Computed values

Task: estimate the r2SCAN on HSE06 geometries result for As on Si's site next to interstitial N in 4H-SiC (space group P63mc) (4H polytype, charge +1, spin 1/2, on the quasi-cubic site of Si, about C1 symmetry, nucleus: C with 3 Si at 1.87 to 1.92 Å and 1 As at 1.89 Å, 2.84 Å from the atom with the most spin) (remark: in a test radical the isotropic part was over 25% off the all-electron value).
Answer: isotropic ¹³C hyperfine coupling constant 15.3 MHz and ¹³C anisotropic hyperfine parameter b (A∥ = a + 2b) 3.12 MHz